First-principles data

Crystal	Case	Theory	Remark	Result
amorphous In-Ga-Zn oxide (In:Ga:Zn = 4:1:1)	O atom (neighbours Ga at 1.86 Å (which has 3 O), In at 2.01 Å (4 O), In at 2.15 Å (5 O); 2.48 Å from the defect) at an O vacancy holding one H (charge +1; as H on metal; the missing O was bonded to 2 In, 1 Ga and 1 Zn; nearest metals Ga at 1.9 Å, In at 2.3 Å, Zn at 2.5 Å, In at 2.7 Å and In at 3.9 Å)	LAK on r2SCAN geometries	such values missed their lab check; a learned potential made the glass	¹⁷O quadrupole coupling constant (C_Q) 5.23 MHz; electric-field-gradient (EFG) asymmetry η 0.46
monoclinic zirconia	substitutional Os on the Zr site (Os_Zr), charge 0, spin 1, about C1 symmetry, nucleus: O with 1 Os at 1.92 Å and 2 Zr at 2.08 to 2.22 Å, 1.92 Å from the atom with the most spin	DD-PBE0 on HSE06 geometries	-	¹⁷O isotropic hyperfine coupling constant -5.13 MHz; A_dip(¹⁷O) (A∥ = A_iso + 2A_dip) 6.47 MHz; CQ(¹⁷O) -3.56 MHz; ∫(ρ↑ − ρ↓) dV over the atom's Voronoi cell 0.158 electrons
Langmuir–Hinshelwood step Si₃H₈* + Br* → SiH₃SiH₂SiH₂* + HBr* on Br-precovered (6.5 Br per nm²), Si-terminated NbSi₂(10-12)	lateral cell area: 1.53 nm²	harmonic transition-state theory on RPBE//rev-vdW-DF2	the surface itself rearranges; an adsorbed state may be short-lived; the layer rearranges into a higher form than its reference, and a lower one may exist; only an estimate, as no saddle converged	log10 of the forward rate constant in s⁻¹ at 200 °C, per site at unit coverages -15.6; log10 of the forward rate constant in s⁻¹ at 300 °C, per site at unit coverages -10.8; log10 of the forward rate constant in s⁻¹ at 400 °C, per site at unit coverages -7.5; log10 of the reverse rate coefficient in s⁻¹ per surface site at 300 °C, for unit coverages of the reacting species -3.7
α-cristobalite SiO₂(101) surface with 4.9 single silanol groups per nm²	band of the bend of OH bonded to Si (2 modes per cell) at the reacting site before the step O-HfI3* + NH3 → O-HfI2(NH2)* + HI (earlier: HfI4 binds at O-H and loses I as HI), A_cell = 1.6 nm²	r2SCAN+rVV10	such values missed their lab check in r2SCAN+rVV10	intensity-weighted average harmonic wavenumber 877 1/cm
a-Hf₂Si₂O₅N₂	reaction Hf-O + HBr → Hf-Br + H-O of one molecule with one Hf-O bond, O bound to 3 Hf is displaced from Hf with 5 O and 2 N ligands, at a single representative 2.27 Å bond forming Hf–O–Hf angles of 101° and 106°	PBE0-D3(BJ) on r2SCAN+rVV10 geometries	the same calculation in r2SCAN+rVV10 missed its lab check on reaction energies; a learned potential made the glass; other bonds change too; the search is unsure in glasses with a metal; the molecule falls apart with no barrier; the attacked bond doesn't fully break	net reaction energy E_rxn (reference: molecule in vacuum and empty glass matrix, negative values favorable) 1.80 eV
Ru(0001), with a quarter layer of O in hcp hollows (2×2)	band of the Pt-C stretch of CH3 bonded to Pt (one mode per cell) at the reacting site after the step Pt(MeCp)Me3 → Pt(MeCp)Me2* + Me*, 1.0 nm² cell	r2SCAN+rVV10	the product may have lower forms	mean bond distance of the stretching bonds 2.081 angstrom; Cartesian interatomic force constant along the bond 8.7 eV/Å²
amorphous Al2O3 between TiN(001) electrodes with 5.2 more O per nm²	added Ti atom (bonded to 5 O at 1.85 to 2.01 Å and 1 N at 2.27 Å; 2.2 Å into the amorphous Al2O3 from the electrode's outer plane) at Ti on Al's site (2.2 Å into the amorphous Al2O3 from the electrode's outer plane) in a stack	r2SCAN ΔSCF	atoms' shifts narrowly missed their lab check; one small model of the interface; the stack has a lower, rebuilt form; a final state screened by an electron from the metal, up to 1 eV under the poorly screened one	Ti 2p3/2 core-electron binding energy (CEBE) from the Fermi level, with one-line calibration to experiment 456.81 eV; Ti 2p binding energy shift with respect to the average peak position within the electrode without the defect 1.78 eV
EtOH adsorbed on bare anatase TiO2(001)	adsorbed as the whole molecule, 0.78 per square nanometre	r2SCAN+rVV10	the real surface's reconstruction is left out; the surface is metastable, as it has a lower form; at best metastable, as a reacted form is lower in r2SCAN+rVV10; a bond of the surface opens	deformation energy of the surface 0.44 eV; molecular deformation energy on adsorption 0.05 eV; interaction energy of adsorbate and substrate frozen in their adsorbed geometries -1.68 eV; Ec^nl contribution to E_ads -0.18 eV
reaction of HF with VO(OH)₂–OVO(OH)₂ (model compound for V₂O₅) that cleaves the V–O linkage in aqueous solution	3 additional explicit water molecules, 1 M etchant, pathway in which the metal first binds the incoming group	r2SCAN-D4/SMD//B3LYP-D4	this method missed its lab check; includes the metal's uptake of water; the metal may hold too few waters; forms with a further bridge, which can be much lower, were left out	Gibbs energy ΔG of the post-reactive complex relative to the reactants at infinite separation (25 °C) 39.2 kJ mol⁻¹
silicon	B–Cr defect pair (B_Si–Crᵢ), charge +1, Cs but nearly C3v symmetry, local vibrational mode: the 2nd highest of 2	r2SCAN	a nearby empty level may soften the modes too much	harmonic wavenumber 528 1/cm; ω_harm (64-site cell, 1 k-point) 533 1/cm; harmonic LVM frequency for ¹⁰B instead of ¹¹B at the defect B site 544 1/cm
β-Si₃N₄(0001) surface with 6.0 F atoms and 6.0 NH groups per nm²	etch step (*N)SiF3 + HF(g) + HF(g) → *NH + HF(g) + SiF4(g) (HF breaking the last Si-N back bond, with a second HF as the proton's relay; once the site has reacted with 2 HF), 1.50 nm² slab model	HSE06-D3(BJ)//r2SCAN+rVV10 with a ωB97M-V cluster correction	not checked against measurements	energy change on co-adsorbing the two unreacted molecules (negative means bound) -0.77 eV; ΔE (separated reactants → separated products) -0.75 eV; ΔE (separated reactants → adsorbed products) -1.36 eV; total desorption energy of the two gaseous products 0.61 eV
a-In–Ga–Zn–O with cation ratio In:Ga:Zn = 1:2:1	O atom (neighbours Ga at 1.85 Å (which has 3 O), Zn at 1.90 Å (4 O), In at 2.05 Å (5 O); 3.2 Å from the defect) at an O vacancy holding one H (charge 0; as H on metal; the missing O was bonded to 2 Ga and 1 Zn; nearest metals Zn at 1.7 Å, Ga at 1.9 Å, Ga at 1.9 Å, Ga at 3.1 Å and Zn at 3.3 Å)	LAK on r2SCAN geometries	not checked against measurements; a learned potential made the glass; it may ionize in a larger cell; this form is never the stable one in HSE06	¹⁷O a_iso -91.0 MHz; ¹⁷O hyperfine tensor eigenvalue closest to zero -80.0 MHz; principal value of A(¹⁷O) with the second-largest magnitude -81.0 MHz; principal ¹⁷O HFCC (largest in magnitude) -111 MHz